{"formula": "Ba3P4", "sg": "Fdd2", "xc": "r2SCAN+rVV10", "calculated energy band gap [eV]": 0.65}
{"formula": "Rb3Ag2F6", "sg": "C2/c", "xc": "r²SCAN", "calculated energy band gap [eV]": 0.86}
{"formula": "CeGeO4", "sg": "I41/amd", "xc": "r²SCAN", "calculated energy band gap [eV]": 1.94}
{"formula": "CaSbO2Cl", "sg": "P2_1/m", "xc": "HSE", "calculated energy band gap [eV]": 4.35}